DFT results

## rhombohedral Cu3K3Sb2 in R-3m, #166
DFT (r2SCAN) results
shear modulus: 11 GPa
Young's modulus: 28 GPa

## MgHfB4 in P6/mmm
DFT (r2SCAN) results
shear modulus: 154 GPa
Young's modulus: 363 GPa

## monoclinic Nb3Ag2O7F3 in P2_1, #4
DFT (r2SCAN) results
shear modulus: 30 GPa
Young's modulus: 76 GPa

## hexagonal CaSr2SbBO3 in P6_3/mmc, #194
DFT (r2SCAN) results
shear modulus: 33 GPa
Young's modulus: 83 GPa

## monoclinic TiMnF8 in C2/m, #12
r2SCAN+rVV10 results
shear modulus: 25 GPa
Young's modulus: 61 GPa

## tetragonal Cd3Pd4Mg in I4/mmm, #139
DFT (r2SCAN) results
shear modulus: 47 GPa
Young's modulus: 124 GPa

## orthorhombic Cu2Pt5Si in Pbam, #55
DFT (r2SCAN) results
shear modulus: 56 GPa
Young's modulus: 157 GPa

## orthorhombic BaB2O4 in Aea2, #41
r2SCAN+rVV10 results
shear modulus: 30 GPa
Young's modulus: 79 GPa
experiment: BaB2O4 (β, R3): shear modulus = 11 GPa; BaB2O4 (phase not stated): Young's modulus = 30 GPa

## cubic Zr6Sc2C7 in Fm-3m, #225
DFT (r2SCAN) results
shear modulus: 129 GPa
Young's modulus: 317 GPa

## monoclinic Sr2Mo6O3H2S5 in P2_1/m, #11
DFT-PBEsol results
shear modulus: 15 GPa
Young's modulus: 39 GPa

## tetragonal PdZrSc in P4/nmm, #129
DFT (r2SCAN) results
shear modulus: 43 GPa
Young's modulus: 114 GPa

## monoclinic In4TiZr3Si6Te2 in P2_1/m, #11
r2SCAN+rVV10 results
shear modulus: 45 GPa
Young's modulus: 111 GPa

## orthorhombic CdBe8Ni12KAs4 in Pmmm, #47
DFT (r2SCAN) results
shear modulus: 39 GPa
Young's modulus: 101 GPa

## tetragonal ZrScN2 in P4/nmm, #129
DFT (r2SCAN) results
shear modulus: 176 GPa
Young's modulus: 424 GPa

## orthorhombic V2Cr2AlLiO8 in C222_1, #20
r2SCAN+U results
shear modulus: 83 GPa
Young's modulus: 215 GPa

## orthorhombic Ni3Co2P3 in Pbam, #55
DFT (r2SCAN) results
shear modulus: 48 GPa
Young's modulus: 134 GPa

## tetragonal Pd6PrCa in P4/mmm, #123
DFT (r2SCAN) results
shear modulus: 44 GPa
Young's modulus: 117 GPa

## orthorhombic TaSr2O3N in Immm, #71
DFT (r2SCAN) results
shear modulus: 86 GPa
Young's modulus: 217 GPa

## orthorhombic Hf3UC4 in Cmmm, #65
DFT (r2SCAN) results
shear modulus: 160 GPa
Young's modulus: 389 GPa

## rhombohedral NiCuF6 in R-3, #148
r2SCAN+U+rVV10 results
shear modulus: 48 GPa
Young's modulus: 111 GPa

## cubic Sr2Sb2O7 in Fd-3m, #227
DFT (r2SCAN) results
shear modulus: 93 GPa
Young's modulus: 230 GPa

## rhombohedral GaInSeS in R3m, #160
r2SCAN+rVV10 results
shear modulus: 19 GPa
Young's modulus: 47 GPa

## hexagonal Ga4Zr10Sc2C7Br in P6_3/mmc, #194
DFT (r2SCAN) results
shear modulus: 95 GPa
Young's modulus: 232 GPa

## monoclinic Mo32O47 in C2, #5
r2SCAN+U results
shear modulus: 59 GPa
Young's modulus: 161 GPa